First-principles data

Crystal	Space group	System	Method	Remark	Result
rhombohedral NbZr5HfN7	R3m, No. 160	-	r²SCAN+SOC	-	density of electronic states g(E) within roughly 0.4 eV on either side of the Fermi level 0.328 states/eV per atom
AgAuTe	C2/m	Ca substituting for Ag, 1 in 8	HSE06 hybrid DFT	-	density of electronic states g(E) within roughly 0.4 eV on either side of the Fermi level 0.079 states/eV per atom
tetragonal ZnNi4	I4/m, No. 87	(100) surface, thickness t = 8.3 Å	optPBE-vdW	doubtful: it includes the strain energy of another functional's geometry	surface energy 2.16 J m-2
cubic SnIn3	Pm-3m, No. 221	-	r2SCAN meta-GGA	doubtful	density of electronic states g(E) within roughly 0.4 eV on either side of the Fermi level 0.520 states/eV per atom
trigonal Sn2Ru3Sc	P-3m1, No. 164	-	BLYP	-	density of electronic states g(E) within roughly 0.4 eV on either side of the Fermi level 0.487 states/eV per atom
LaIr2Al2	-	(100) film, about 8 Å thick (on the ordered crystal's own axes), with Ga for the outermost Al	DFT (PBEsol)	-	average distance from each atom to its closest neighbor 2.572 Å; thickness between the outermost atoms 6.853 Å; nearest-neighbour separation between a substitutional atom and the host film 2.490 Å
monoclinic InTlK2O4	P2/m, No. 10	neutral Tl-site vacancy (VTl), 32 atoms per supercell	MVS	-	net μ_spin per cell 2.994 μ_B; largest on-site spin moment 0.356 μ_B
monoclinic Al3Ga4P2As5	Cm, No. 8	-	r2SCAN meta-GGA	-	theoretical largest eigenvalue gap in the neighborhood of the Fermi level 1.775 eV; theoretical energy of the lowest unoccupied state relative to the highest occupied state 1.775 eV